amorphous Sb50Ga13Ge7S30 / r2SCAN+rVV10 (remark: a learned potential made the glass; the alloy has partly unmixed) / density 5.04 g/cm³
Te0.44Ge0.38S0.18 glass / a learned potential / density 4.748 g/cm³ / number density 31.935 atoms/nm³ / mean coordination 2.825